Computed values

NaPtPS2O2 [Ima2] / HSE06 (remark: doubtful: it includes the strain energy of another functional's geometry) / formation energy referenced to the I4/mcm phases of NaPtPS4 and NaPtPO4 17.48 meV per atom